Simulation summary

- Ga8As7N (F-43m), (110) surface: r2SCAN specific surface energy 0.58 J m⁻²
- Cs₂NaTlF₆(111) slab (Fm3̄m, cubic): r2SCAN specific surface energy 0.41 J m⁻²
- Hf₅AgSn₃(101̄0) slab (P6₃/mcm, hexagonal): r2SCAN specific surface energy 1.36 J m⁻²
- Ca₄Ti₄O₁₁(100) slab (P1, triclinic): r2SCAN specific surface energy 1.13 J m⁻²
- Ca2SCl2 (P-3m1), (0001) surface: r2SCAN specific surface energy 0.02 J m⁻²
- Ca₃AsP₂(112̄0) slab (P6̄2m, hexagonal): r2SCAN specific surface energy 0.80 J m⁻²
- HfMnGe(013) slab (Pnma, orthorhombic): r2SCAN specific surface energy 1.94 J m⁻²
- LuGaO3 (P63cm), (10-10) surface: r2SCAN specific surface energy 1.25 J m⁻²
- Sr₂MgTeO₆(111̄) slab (C2/m, monoclinic): r2SCAN specific surface energy 1.41 J m⁻²
- Mg₃Se₂S(010) slab (Cc, monoclinic): r2SCAN specific surface energy 0.58 J m⁻²
- NbP (niobium phosphide) (I4₁md, tetragonal), (110) facet: r2SCAN specific surface energy 2.30 J m⁻²
- Ca₃P₂ (calcium phosphide) (P3̄m1, trigonal), (101̄1) facet: r2SCAN (remark: perhaps lowered by a distortion) specific surface energy 0.71 J m⁻²
- AgFe2AlTe4 (I-42m), (111) surface: r2SCAN+rVV10 specific surface energy 0.48 J m⁻²
- LiScO₂ (lithium scandate) (I4₁/amd, tetragonal), (101) facet: r2SCAN specific surface energy 1.05 J m⁻²
- YPd₁₅Sn₄(113) slab (P4/mmm, tetragonal): r2SCAN specific surface energy 1.41 J m⁻²
- Ho₃ScO₆(112̄3) slab (R3̄, rhombohedral): r2SCAN specific surface energy 1.47 J m⁻²
- Ti₅Sn₃(101̄2) slab (P6₃/mcm, hexagonal): r2SCAN specific surface energy 1.48 J m⁻²
- ZrTa2B6 (P6/mmm), (11-21) surface: r2SCAN specific surface energy 2.02 J m⁻²
- Ti₁₀Si₃As₃(112̄2) slab (P6̄2m, hexagonal): r2SCAN specific surface energy 1.85 J m⁻²
- ordered Ba₀.₇₅Sr₀.₂₅O(210) slab (Pm3̄m, cubic): r2SCAN specific surface energy 0.63 J m⁻²
- BaNb2O3(PO4)2 (R-3m), (0001) surface: r2SCAN (remark: may be polar) specific surface energy 1.93 J m⁻²
- ordered Zr₀.₇₅Ti₀.₂₅N(011̄5) slab (R3̄m, rhombohedral): r2SCAN specific surface energy 1.89 J m⁻²
- Sc₆Ni₂Rh(100) slab (Immm, orthorhombic), ISPIN = 1: r2SCAN specific surface energy 1.60 J m⁻²
- NdTh(101̄1) slab (R3̄m, rhombohedral): r2SCAN specific surface energy 1.06 J m⁻²